Q: What does r2SCAN meta-GGA give for Zr4Ru7Ge6 in Im-3m?
A: The DOS(E_F) is 0.24 per eV per atom.

Q: What does r2SCAN meta-GGA give for YScZnAl in F-43m?
A: The DOS(E_F) is 0.58 per eV per atom.

Task: estimate the r2SCAN meta-GGA result for hexagonal Ga3 Hf2 Mn1 in P6₃/mmc.
Answer: DOS(E_F) 0.45 per eV per atom

Q: What does r2SCAN meta-GGA give for tetragonal Ge4 Pd3 Si1 Sr2 in P-4m2?
A: The DOS(E_F) is 0.38 per eV per atom.

Task: estimate the r2SCAN meta-GGA result for rhombohedral Pt2 Rh1 Ru1 in R3m.
Answer: DOS(E_F) 1.15 per eV per atom

Task: estimate the r2SCAN meta-GGA result for monoclinic Ga2 Pd8 Se1 in C2/m.
Answer: DOS(E_F) 0.39 per eV per atom

Task: estimate the r2SCAN meta-GGA result for Ca7Cu3 in P63mc.
Answer: DOS(E_F) 0.70 per eV per atom

Q: What does r2SCAN meta-GGA give for tetragonal Pt4 Sc1 Sn3 Sr2 in P-4m2?
A: The DOS(E_F) is 0.50 per eV per atom.

Q: What does r2SCAN meta-GGA give for orthorhombic Mn5 P2 Si1 in Immm?
A: The DOS(E_F) is 0.52 per eV per atom.

Q: What does r2SCAN meta-GGA give for monoclinic Nb2 Pt1 Si2 in C2/m?
A: The DOS(E_F) is 0.19 per eV per atom.

Q: What does r2SCAN meta-GGA give for trigonal Ca1 Hf1 O6 Ru1 in P-31c?
A: The DOS(E_F) is 0.47 per eV per atom.

Q: What does r2SCAN+U give for tetragonal Ca1 Ni1 O3 in I4/mcm?
A: The DOS(E_F) is 0.23 per eV per atom.

Task: estimate the r2SCAN meta-GGA result for rhombohedral Ba2 Ga1 Mg16 in R3m.
Answer: DOS(E_F) 0.45 per eV per atom

Q: What does r2SCAN meta-GGA give for monoclinic Ag6 Al1 Ba2 In1 in C2/m?
A: The DOS(E_F) is 0.37 per eV per atom.

Q: What does r2SCAN meta-GGA give for tetragonal Al1 Ca2 Pt3 Si4 in P-4m2?
A: The DOS(E_F) is 0.35 per eV per atom.

Task: estimate the r2SCAN meta-GGA result for orthorhombic Ca11 Cu4 In9 in Cmmm.
Answer: DOS(E_F) 0.44 per eV per atom

Q: What does r2SCAN meta-GGA give for trigonal Cu1 Fe2 Rh3 in P-3m1?
A: The DOS(E_F) is 0.63 per eV per atom.

Task: estimate the r2SCAN+rVV10 result for hexagonal Ca2 I1 Zn2 in P6₃/mmc.
Answer: DOS(E_F) 0.45 per eV per atom

Q: What does r2SCAN meta-GGA give for monoclinic Ba3 Sn3 Zn1 in C2/m?
A: The DOS(E_F) is 0.13 per eV per atom.

Q: What does r2SCAN meta-GGA give for orthorhombic Ce1 H1 Pt1 in Cmcm?
A: The DOS(E_F) is 0.73 per eV per atom.

Task: estimate the r2SCAN meta-GGA result for SrRuZn3 in Pm-3m.
Answer: DOS(E_F) 0.35 per eV per atom

Task: estimate the r2SCAN+rVV10 result for monoclinic K3 Np1 S6 Tl2 in C2/m.
Answer: DOS(E_F) 0.43 per eV per atom

Task: estimate the r2SCAN meta-GGA result for Ta12Sn3Sb in Pmmm.
Answer: DOS(E_F) 1.00 per eV per atom

Task: estimate the r2SCAN meta-GGA result for orthorhombic Cu1 Ir2 Si3 Sr2 in Amm2.
Answer: DOS(E_F) 0.42 per eV per atom